DFT-LDA gives KSbS2 in R-3m (remark: without LO-TO splitting) a highest optical phonon frequency at Γ of 260 cm^-1.
PET-OMat-S (machine-learned potential) predicts that Ni3Pd in P-6m2 (remark: without LO-TO splitting) has a highest optical phonon frequency at Γ of 277 cm^-1.